Simulation summary

| formula | symmetry | method | remark | result | experiment |
|---|---|---|---|---|---|
| Rh2PdAl | No. 139 | LDA | - | electronic density of states near the Fermi level (within about 0.2 eV) 1.190 states/eV per atom; mean magnitude of the group velocity on the Fermi surface 2.400 10⁵ m/s | - |
| Na2LiBrI2 | No. 63 | GW (G0W0 from r2SCAN) | - | calculated energy gap 6.15 eV | - |
| InGa5Al2O12 | No. 1 | HSE06 | - | calculated energy gap 4.45 eV | - |
| FrScTe2 | P63/mmc | r2SCAN+SOC | - | average volume per atom 37.0 A^3/atom | - |
| hafnon (hafnium silicate) | - | SevenNet-l3i5 (machine-learned potential) | - | formation energy per atom -3.19 eV/atom | formation enthalpy = -2050.6 kJ/mol (hafnon (zircon structure), 298 K, drop solution calorimetry) |
| Ba3Zn2O5 | No. 71 | r2SCAN | - | calculated lowest direct band-gap energy E_dir 0.630 eV | - |
| Ca4BiTe2Br | No. 139 | GAM | doubtful | directional harmonic mean hole mass ⟨1/mh*⟩⁻¹ 0.447 mₑ | - |
| In2Sb2TeSe5 | No. 6 | HSE06+D3(BJ) | - | calculated energy gap 0.59 eV | - |